crystal & system & method & remark & C_Q(¹⁷O) [MHz] & asymmetry parameter η of the electric field gradient tensor \\
\hline
amorphous InGaZnO4 & O atom (bonded to 1 Ga and 2 Zn; 3.22 Å from the defect) at an O vacancy holding two H (charge 0; as two H on metals; the missing O was bonded to 2 In, 1 Ga and 1 Zn; nearest metals Ga at 2.1 Å, In at 2.2 Å, Zn at 2.3 Å, In at 2.5 Å and Zn at 3.2 Å) & r²SCAN & such values missed their lab check; a learned potential made the glass & 4.93 & 0.75 \\